Simulation summary

| formula | symmetry | system | method | lowest optical phonon at the zone centre (negative if imaginary) [cm⁻¹] | mean lattice thermal conductivity at 300 K [W/(m K)] | lattice thermal conductivity across the c axis at 300 K [W/(m K)] | lattice thermal conductivity along the c axis at 300 K [W/(m K)] | mean lattice thermal conductivity at 300 K with a single isotope of each element [W/(m K)] |
|---|---|---|---|---|---|---|---|---|
| LiBeAs | P4/nmm | -1.5% biaxial strain in the (100) plane | DFT (PBEsol) | 112.3 | 12.30 | 14.81 | 7.290 | 12.33 |